DFT results

1. SiH3I on (131)-oriented C54 TiSi2 with a mixed Si/Ti terminating layer (crystal axes chosen so that a < b < c): rev-vdW-DF2 (remark: some starts fell apart, so it may be short-lived) ΔE_ZPE,ads 0 eV, adsorbate net charge from Bader charge analysis -0.75 e, adsorption-induced work function change at a coverage of one adsorbate per 1.11 nm² 0.29 eV, largest harmonic frequency of the adsorbed species 2130 1/cm